{"formula": "Rh substituting for Pd in freestanding pentagonal-structured monolayer PdS2", "xc": "dielectric-dependent range-separated hybrid r2SCAN", "remark": "a charge is only barely stable; such values missed their lab check", "donor level (+1/0) above E_v [eV]": 0.06, "donor level (+1/0) below E_c [eV]": 2.69, "(+1/0) charge transition level relative to the vacuum level [eV]": -6.46}
{"formula": "ZrO2", "sg": "Pca21", "case": "F on O's site, on the 4a site with 3 Zr + 1 O neighbours at a mean 2.23 Å", "xc": "DFT-HSE06", "remark": "the host's gap may be too narrow; this method missed its lab check", "donor level (+1/0) above E_v [eV]": 5.14, "donor level (+1/0) below E_c [eV]": 0.39}
{"formula": "4H-silicon carbide", "case": "point defect Tc_Si, at the h site of Si, total magnetic moment 1 μ_B for q = 0 and 0 μ_B for q = -1", "xc": "HISS", "remark": "this method missed its lab check", "acceptor level (0/-1) above E_v [eV]": 2.75, "acceptor level (0/-1) below E_c [eV]": 0.93}
{"formula": "α-gallium(III) oxide", "sg": "R-3c, #167", "case": "point defect W_Ga", "xc": "DFT-HSE06", "remark": "spin-orbit coupling matters here, and is left out; less sure for a partly filled d or f shell; the host's gap may be too narrow", "triple donor level (+3/+2) above E_v [eV]": 2.80, "triple donor level (+3/+2) below E_c [eV]": 1.84, "double donor level (+2/+1) above E_v [eV]": 3.40, "double donor level (+2/+1) below E_c [eV]": 1.24, "donor level (+1/0) above E_v [eV]": 4.20, "donor level (+1/0) below E_c [eV]": 0.44}
{"formula": "bixbyite indium(III) oxide", "case": "vanadium substitutional on In, global-minimum configuration found for each charge state", "xc": "DFT-r2SCAN", "remark": "not checked against measurements", "double donor level (+2/+1) above E_v [eV]": 1.26, "dε(+2/+1)/dP, referenced to the VBM [meV/GPa]": -16, "pressure coefficient of E_C − ε(+2/+1) [meV/GPa]": 50}
{"formula": "Ni_ad on free-standing ML InSe", "xc": "DFT-HSE06", "remark": "the same atoms are lower as another defect; such values missed their lab check", "donor level (+1/0) above E_v [eV]": 1.68, "donor level (+1/0) below E_c [eV]": 0.59, "(+1/0) charge transition level relative to the vacuum level [eV]": -4.75, "acceptor level (0/-1) above E_v [eV]": 2.02, "acceptor level (0/-1) below E_c [eV]": 0.25, "(0/-1) charge transition level relative to the vacuum level [eV]": -4.41}
{"formula": "diamond-cubic Ge", "sg": "Fd-3m", "case": "S on Ge's site, net spin 0 μB at charge +2 and 1 μB at charge +1", "xc": "HISS", "remark": "this method missed its lab check", "double donor level (+2/+1) above E_v [eV]": 0.50, "double donor level (+2/+1) below E_c [eV]": 0.56, "measured": "Ge (Fd-3m): defect level below the conduction band = 280 meV, or 0.28 eV (for S, substitutional double donor, neutral state D0 (0/+)), defect level below the conduction band = 590 meV (for S, double donor, singly ionised state D+ (+/++), substitutional)"}
{"formula": "alpha-silicon nitride", "case": "point defect O_N, Wyckoff 6c, CN = 3 (Si), d_avg = 1.73 Å", "xc": "G0W0 from r2SCAN + r2SCAN relaxation energies", "remark": "the host's gap may be too narrow; not converged with the cell's size; not checked against measurements", "transition level (+1/-1) above E_v [eV]": 4.51}